Calculated properties

At the GFN1-xTB (tight binding) level, BAl<sub>3</sub>P<sub>3</sub>As (P3m1) shows an elastic modulus C<sub>44</sub> of 30.37 GPa, a ν<sub>H</sub> of 0.313, a H<sub>V</sub> (empirical estimate) of 5.459 GPa, a longitudinal wave velocity of the polycrystalline aggregate of 6.864 km s⁻¹, a transverse sound velocity v<sub>t</sub> of the polycrystalline aggregate of 3.584 km s⁻¹ and a Debye temperature from elastic wave velocities of 446.2 K.
According to r2SCAN+SOC, YMnNi4 (F-43m) has a density of electronic states g(E) within roughly 0.2 eV on either side of the Fermi level of 0.708 states/eV per atom, a highest spin moment of any atom of 4.086 Bohr magnetons and a magnitude of the largest atomic orbital magnetic moment of 0.030 Bohr magnetons.
At the HSE level, Cr2Se2ClI (Pmm2) (+1% biaxial strain in the (001) plane) shows a calculated bandgap of 1.02 eV.
According to MACE-MPA-0+D3(BJ) (machine-learned potential), Cd3Zn2Se2Te3 (R3m) (+2.25% shear strain between [1-100] and [0001]) has a strain energy E<sub>s</sub> of 0.557 meV atom⁻¹ and a shearing stress (τ) of 0.263 GPa.